Q: What does r2SCAN+rVV10 give for an unsupported 6-cation-layer ZrO2 (001) slab cleaved from the monoclinic P21/c phase (after adsorption of 4 H2O per 27 Å² on each of the two surfaces) (remark: not checked against measurements)?
A: The average Bader charge per cation in cation layer 1 from each surface, both sides averaged is 2.68 e, the average Bader charge per cation in cation layer 2 from each surface, both sides averaged is 2.67 e and the average Bader charge per cation in cation layer 3 from each surface, both sides averaged is 2.67 e.

Task: estimate the r2SCAN+rVV10 result for a free-standing (110) film of 8 cation layers cut from polar orthorhombic (Pca21) HfO2 (polar axis c, at +1.5% biaxial strain, bare) (remark: not checked against measurements).
Answer: average Bader charge per cation in cation layer 1 from each surface, both sides averaged 2.58 e, average Bader charge per cation in cation layer 2 from each surface, both sides averaged 2.66 e, average Bader charge per cation in cation layer 3 from each surface, both sides averaged 2.66 e and average Bader charge per cation in cation layer 4 from each surface, both sides averaged 2.67 e

Task: estimate the r2SCAN+rVV10 result for a free-standing (-111) film of 5 cation layers cut from monoclinic (P21/c) Hf0.5Zr0.5O2 (Hf and Zr in alternate planes, at +1.5% biaxial strain, bare) (remark: not checked against measurements).
Answer: average Bader charge per cation in cation layer 1 from each surface, both sides averaged 2.64 e, average Bader charge per cation in cation layer 2 from each surface, both sides averaged 2.67 e and average Bader charge per cation in cation layer 3 from each surface, both sides averaged 2.67 e